Calculated properties

Compound  System  Method  Remark  Interlayer gap d between layers 1 and 2 from the bottom, measured between facing atomic planes [Å]  Interlayer gap d between layers 2 and 3 from the bottom, measured between facing atomic planes [Å]  Interlayer gap d between layers 3 and 4 from the bottom, measured between facing atomic planes [Å]
4L GaS (AbbA/CaaC/AbbA/BaaB)  site letters run upward through the stack, cations lowercase and anions uppercase  DFT (LDA)  not checked against measurements  3.010  3.007  3.058
4-layer stack of MoSi2N4 in AbBcBbA CaAbAaC AbBcBbA BcCaCcB stacking  site letters run upward through the stack, cations lowercase and anions uppercase  rev-vdW-DF2  not checked against measurements  2.992  2.990  2.993